First-principles data

r2SCAN run on Sr2Pd2Sn (Fdd2) finished: magnetization M = 0.0 μB per atom
r2SCAN run on Ni₄O₉Ta₂ (P3̄c1) finished: mean atomic volume = 10 A^3/atom